Calculated properties

crystal, symmetry, system, method, electronic density of states near the Fermi level (within about 0.4 eV) [states/eV per atom]
MgScAu4Al2 intermetallic, R-3m, "neutral magnesium vacancy, 32-atom simulation cell", PBEsol, 0.388